Simulation summary

With r2SCAN+rVV10 with HSE06 band edges, we obtain for Zr3GeO8(001) (I-42m) contacted by NbSb2(001) (C2/m) (remark: this method failed a lab check: a barrier's change between two metals on one substrate) an electron barrier of 1.24 eV and a hole barrier of 4.48 eV. Calculations on Pd(100)/1L WSSe (S side down) with r2SCAN+rVV10 with HSE06 band edges (remark: this method failed a lab check: a barrier's change between two contacts, against spectra) yield an electron barrier of 0.917 eV and a hole barrier of 1.013 eV. With HSE06, we obtain for F-43m GaN(100) on F-43m BP(100), fit 2 (remark: this method missed its lab check) a conduction offset (film less substrate) of -1.04 eV. Calculations on In0.1875Ga0.8125As0.9375Sb0.0625/In0.8125Al0.1875As on InP(001) with HSE06+SOC yield an electron barrier from the first layer into the second of 0.014 eV, a hole barrier from the first layer into the second of 0.189 eV, a calculated first layer's gap of 0.548 eV and a calculated second layer's gap of 0.751 eV.